DFT results

- amorphous SiO₂ containing one OH for every six silicon atoms (simulated as Si₃₆O₇₅H₆), reaction Si-OH + H2O → Si-OH + H2O of one molecule with one Si-OH bond, at one 1.61 Å bond picked as typical, with the attacked Si bonded to 4 O, and the leaving O to 1 H and 1 Si at an angle of 127° to the bond: transition-state theory on r²SCAN+rVV10 (remark: not checked against measurements; the glass is a bond-switching model; no tunnelling or back reaction) log10 of the prefactor in s⁻¹ (including the zero-point term, 900 °C) 11.4
- gaseous SnCl3(OAc), name: (acetato)trichlorotin: r²SCAN-D4//ωB97X-D3(BJ) (remark: not checked against measurements) vertical ionization energy 10.57 eV, adiabatic ionization energy (the cation is rearranged) 10.06 eV, vertical electron affinity 0.88 eV, adiabatic electron affinity 2.36 eV, anion vertical detachment energy 3.60 eV
- Sc-doped monoclinic HfO₂ (P21/c) with Sc on 12.5% of cation sites and charge-compensating vacancies on 3.12% of O sites, stress-free, one quasi-random Hf28Sc4O62 cell: HSE06 mean static permittivity (at fixed strain) 16.6, lowest principal static permittivity (at fixed strain) 14.4, middle principal static permittivity (at fixed strain) 17.3, highest principal static permittivity (at fixed strain) 18.1
- alpha-quartz SiO₂ (space group #154), Ga_Si-Hᵢ, charge 0, atom: O with 1 Si at 1.59 Å and 1 Ga at 1.77 Å, 1.8 Å from the defect: PBEsol ΔSCF on r²SCAN geometries (remark: such values missed their lab check) core-level O 1s binding-energy shift (relative to the perfect crystal) -1.05 eV
- an isolated pair of neutral Ru and Ir atoms, lowest electronic state found, relative to the separate atoms: scalar-relativistic LDA (remark: not checked against measurements; lacks spin-orbit coupling, which matters here) interaction energy (1.1 Å apart) 140.0 eV, interaction energy (1.2 Å apart) 81.77 eV, interaction energy (1.3 Å apart) 46.13 eV, interaction energy (1.4 Å apart) 24.37 eV, interaction energy (1.5 Å apart) 11.23 eV, interaction energy (1.6 Å apart) 3.413 eV
- reaction Ni(tmeda)(C2H4)Cl* → Ni(tmeda)Cl* + C2H4* on Al/Ni-terminated NiAl(110), tmeda: tetramethylethylenediamine: harmonic transition-state theory on rev-vdW-DF2 (remark: this method missed its lab check on barriers; only an estimate, as no saddle converged) log10 of the backward rate constant in s⁻¹ (300 °C, per site at unit coverages) 9.6
- gas-phase dissociative ionization e⁻ + c-C5F10 → C5F9⁺ (SMILES F[C]1C(F)(F)C(F)(F)C(F)(F)C1(F)F) + F + 2 e⁻, parent molecule: decafluorocyclopentane: ωB97M-V//ωB97X-D3(BJ) thermochemical threshold energy at 0 K 14.80 eV
- Nb–Rh pair (neutral atoms, isolated), lowest electronic state found, spin-unrestricted: scalar-relativistic r²SCAN expectation value of S² (0.7 Å apart) 2.57, expectation value of S² (0.8 Å apart) 2.03, expectation value of S² (0.9 Å apart) 2.03, expectation value of S² (1 Å apart) 2.02, expectation value of S² (1.1 Å apart) 2.06, expectation value of S² (1.2 Å apart) 2.01
- layered hexagonal (held flat) GaN with compensating vacancies on 4.17% of the cation sites and compensating vacancies on 4.17% of the N sites, stress-free, Ga46N46 cell: HSE06 on r²SCAN+rVV10 geometries (remark: this method missed its lab check) calculated band gap (counting any defect levels) 1.6 eV
- Hf₂Si (space group #140), r2SCAN structure: r²SCAN+SOC + Boltzmann transport with a constant mean free path (remark: the same calculation in r2SCAN missed its lab check; a component's sign depends on the scattering that is assumed; so anisotropic that a polycrystal's value can lie far from the mean) ordinary weak-field Hall coefficient at 295 K (negative if electron-like) (field along a) -1.01 ×10⁻¹⁰ m³/C, ordinary weak-field Hall coefficient at 295 K (negative if electron-like) (field along c) 15.9 ×10⁻¹⁰ m³/C, ordinary weak-field Hall coefficient at 295 K (negative if electron-like) (averaged over directions) 4.64 ×10⁻¹⁰ m³/C
- amorphous In-Ga-Zn oxide (In:Ga:Zn = 1:4:1), Ga atom (bonded to 5 O; 3.06 Å from the defect) at an O vacancy (charge +2; the missing O was bonded to 1 In and 2 Ga; nearest metals Ga at 2.1 Å, Ga at 2.3 Å, Ga at 2.5 Å, In at 2.9 Å and Ga at 2.9 Å): r2SCAN (remark: not checked against measurements; a learned potential made the glass; without the cell's charged background, about 0.2 eV higher per unit of positive charge; with the core hole its sign may differ) initial-state Ga 1s binding-energy shift (relative to its element's mean in the defect-free film) 0.22 eV, initial-state Ga 1s binding-energy shift (relative to the same atom without the defect) 0.06 eV
- amorphous In-Ga-Zn oxide (In:Ga:Zn = 1:3:6), O atom (of a hydroxyl; neighbours Ga at 1.85 Å (which has 5 O), Ga at 2.04 Å (5 O); H at 0.982 Å; 0.98 Å from the defect) at interstitial H (charge +1; as a hydroxyl; nearest metals Zn at 2.4 Å, Ga at 2.4 Å, Ga at 2.5 Å, Ga at 2.5 Å and Zn at 2.6 Å), 1 eV broadening, energy scale calibrated to ZnO's measured peak: LAK with a full core hole on r²SCAN geometries (remark: not checked against measurements; a learned potential made the glass; includes a lasting rearrangement of the glass) peak cross-section of the O K-edge absorption (the only peak) 1.47 Mb